Computed values

Within GGA-PBEsol, In3Tl2P3S3 (space group Pm) is found to have an aggregate shear-wave velocity V_S of 1.558 km s⁻¹ and a θ_D from elastic constants of 173.7 K.
SnCa2Te3 (space group Immm) was studied in HISS+SOC, where its calculated min. direct gap equals 1.643 eV.